According to r²SCAN, Nb$_2$Ti$_2$TlK$_3$Te$_8$ (P$\bar{3}$m1, No. 164) has a crystallographic density D$_x$ of 5.79 g cm⁻³, a decomposition energy ΔE$_d$ (compound minus competing phases) of 63 meV per atom, a cohesive energy of the solid of 3.63 eV atom⁻¹ and a total DOS at the Fermi energy of 0.04 per eV per atom.
At the r²SCAN level, InMo$_2$Ti (P4mm, No. 99) shows a crystallographic density D$_x$ of 8.64 g cm⁻³, a decomposition energy ΔE$_d$ (compound minus competing phases) of 108 meV per atom, a cohesive energy of the solid of 4.66 eV atom⁻¹ and a total DOS at the Fermi energy of 0.63 per eV per atom.
At the r²SCAN level, a (2 1 0)-oriented surface of Sn$_4$AuCs$_3$ (P$\bar{4}$m2, No. 115) shows a specific surface energy of 0.18 J/m2.
According to r²SCAN, a (0 1 0)-oriented surface of Cr$_2$Ti$_4$Ge$_5$ (Ibam, No. 72) has an electron work function of 4.44 eV.
At the r²SCAN+rVV10 level, Cr$_9$Te (P4/mmm, No. 123) shows a volume per atom of 14.9 Å3/atom.
At the r²SCAN level, B$_4$CN$_4$ (R$\bar{3}$c, No. 167) shows a volume per atom of 9.4 Å3/atom.
According to HSE, Cu$_3$CaO$_4$ (Pm$\bar{3}$n, No. 223) has a theoretical E$_g$^dir of 2.77 eV, a crystallographic density D$_x$ of 5.69 g cm⁻³ and a decomposition energy ΔE$_d$ (compound minus competing phases) of 7 meV per atom.
At the r²SCAN level, CrGaMnCoN$_4$ (Pc, No. 7) shows a crystallographic density D$_x$ of 5.43 g cm⁻³, a decomposition energy ΔE$_d$ (compound minus competing phases) of 154 meV per atom, a cohesive energy of the solid of 4.55 eV atom⁻¹ and a total DOS at the Fermi energy of 0.16 per eV per atom.
At the r²SCAN level, KCu2Cl4F (P4/mmm) shows a crystallographic density D$_x$ of 3.48 g cm⁻³, a decomposition energy ΔE$_d$ (compound minus competing phases) of 115 meV per atom, a cohesive energy of the solid of 3.07 eV atom⁻¹ and a total DOS at the Fermi energy of 0.18 per eV per atom.
According to r²SCAN, TaHf$_2$C (P6$_3$/mmc, No. 194) has a crystallographic density D$_x$ of 13.70 g cm⁻³, a decomposition energy ΔE$_d$ (compound minus competing phases) of 109 meV per atom, a cohesive energy of the solid of 7.55 eV atom⁻¹ and a total DOS at the Fermi energy of 0.81 per eV per atom.
According to r²SCAN+rVV10, YAl3S6 (P21/c) has a volume per atom of 18.4 Å3/atom.
According to r²SCAN, Mo$_2$YN$_5$ (Cmcm, No. 63) has a magnetic moment per atom of 0.00 Bohr magnetons per atom.
At the HSE level, Zr$_3$Hf$_6$GeO$_{20}$ (P$\bar{4}$2m, No. 111) shows a theoretical band gap E$_g$ of 5.91 eV.
At the r²SCAN level, IrAl$_2$O$_6$ (C2, No. 5) shows a theoretical E$_g$^dir of 0.44 eV.
At the r²SCAN+rVV10 level, Sb$_3$S$_4$ (C2/m, No. 12) shows a crystallographic density D$_x$ of 4.63 g cm⁻³, a decomposition energy ΔE$_d$ (compound minus competing phases) of 13 meV per atom and a cohesive energy of the solid of 3.25 eV atom⁻¹.
At the r²SCAN level, Ta$_2$CuO$_6$ (P2$_1$/c, No. 14) shows a volume per atom of 11.4 Å3/atom.